{"compound": "tetragonal CrB", "method": "DFT-r2SCAN", "enthalpy of formation [eV per atom]": -0.42, "measured": "CrB (orthorhombic, Cmcm): formation enthalpy -75.4 kJ/mol"}
{"compound": "Sn₃PtLa₃", "space_group": "C2/m, monoclinic", "method": "DFT-r2SCAN", "remark": "the magnetic order is undecided", "net magnetic moment μ [μB/atom]": 0.11}
{"compound": "Ag2GeTe3", "space_group": "Cc", "system": "no spin", "method": "DFT-r2SCAN", "average volume per atom [Å3/atom]": 31.3}
{"compound": "AgPS", "space_group": "Pnma, orthorhombic", "system": "Rh interstitial (Rhᵢ)", "method": "the study of a defect (r2SCAN, against HSE06's band edges)", "mid-gap defect formation energy in the most favourable chemical-potential limit [eV]": 3.42, "interstitial formation energy at mid-gap (elemental reference) [eV]": 0.98}
{"compound": "TaLiN₂", "space_group": "R3̄m, rhombohedral", "method": "DFT-r2SCAN", "bulk elastic modulus [GPa]": 151}
{"compound": "BeMgSi₂P₄", "space_group": "I4̄, tetragonal", "method": "evGW0", "calculated bandgap energy [eV]": 2.32}
{"compound": "Hf₃Na₂Te₆ (001)", "space_group": "C2/m, monoclinic", "method": "r2SCAN+rVV10", "work function Φ [eV]": 1.64}
{"compound": "Fe₄MnTi", "space_group": "F4̄3m, cubic", "method": "DFT-r2SCAN", "net magnetic moment μ [μB/atom]": 1.89}
{"compound": "TiPd5Ge", "space_group": "P4/mmm", "method": "DFT-r2SCAN", "enthalpy of formation [eV per atom]": -0.61}
{"compound": "InBr (201)", "space_group": "Cmcm, orthorhombic", "method": "r2SCAN+rVV10", "surface energy γ [J/m²]": 0.24}
{"compound": "Bi₁₆O₄₀S₇Se (100)", "space_group": "P1, triclinic", "method": "DFT-r2SCAN", "surface energy γ [J/m²]": 0.47}
{"compound": "Cu(C₅H₃O₂N₂)(N₃)", "space_group": "C2/c, monoclinic", "method": "r2SCAN+rVV10", "largest site-resolved magnetic moment [Bohr magnetons]": 0.63, "volume magnetization μ0M [T]": 0.00, "energy gain of the FM state over the most stable alternative spin configuration [meV per magnetic atom]": -4}
{"compound": "half-Heusler TiPtSn", "space_group": "F-43m", "system": "(111) surface", "method": "band alignment (HSE06, as a correction to r2SCAN+rVV10)", "remark": "from the mean of two faces 0.5 eV apart", "lower of the HSE06 electron and hole injection barriers from CdTe [eV]": -1.34, "VBO for holes coming from CdTe (HSE06, most stable face) [eV]": -1.34, "E_CBM − E_CBM(CdTe) for the most stable facet in HSE06 [eV]": 1.08}
{"compound": "BSe", "space_group": "R-3m", "system": "(0001) surface", "method": "r2SCAN+rVV10", "E_vac − E_VBM [eV]": 5.43}
{"compound": "BaBS₃", "space_group": "P1, triclinic", "method": "DFT-r2SCAN", "mass density [g/cm^3]": 3.15, "formation energy with respect to competing phases [meV/atom]": 42, "cohesion energy [eV per atom]": 4.68}
{"compound": "Lu8CoGe3O20", "space_group": "P1", "method": "DFT-HSE06", "calculated lowest direct bandgap [eV]": 3.08}